Task: estimate the r2SCAN result for Pt6 Rh1 Zr1 [P4/mmm].
Answer: lightness in the CIE L*a*b* color space 84, colour parameter a* -1, b* value 1 and chroma in the CIE L*a*b* colour space 1

Q: What does r2SCAN give for hexagonal close-packed Ir?
A: The lightness in the CIE L*a*b* color space is 85, the colour parameter a* is -1, the b* value is -3 and the chroma in the CIE L*a*b* colour space is 3.

Q: What does r2SCAN+rVV10 give for Ba2CuSb2 [C2/m]?
A: The lightness in the CIE L*a*b* color space is 71, the colour parameter a* is -3, the b* value is 3 and the chroma in the CIE L*a*b* colour space is 5.

Q: What does r2SCAN give for La4 Pd3 Sn1 [Pmm2]?
A: The lightness in the CIE L*a*b* color space is 75, the colour parameter a* is 0.00, the b* value is 5 and the chroma in the CIE L*a*b* colour space is 5.

Task: estimate the r2SCAN result for Cu5 Sn1 [C2/m].
Answer: lightness in the CIE L*a*b* color space 82, colour parameter a* 2, b* value 1 and chroma in the CIE L*a*b* colour space 2

Q: What does r2SCAN give for Au3 Ni1 Sc2 [P4mm]?
A: The lightness in the CIE L*a*b* color space is 74, the colour parameter a* is -5, the b* value is -2 and the chroma in the CIE L*a*b* colour space is 5.

Q: What does r2SCAN give for B6 Mo2 Ta3 [Cmmm]?
A: The lightness in the CIE L*a*b* color space is 79, the colour parameter a* is 0.00, the b* value is 8 and the chroma in the CIE L*a*b* colour space is 8.

Q: What does r2SCAN give for S2 Y3 Zn1 [Immm]?
A: The lightness in the CIE L*a*b* color space is 73, the colour parameter a* is -2, the b* value is 6 and the chroma in the CIE L*a*b* colour space is 7.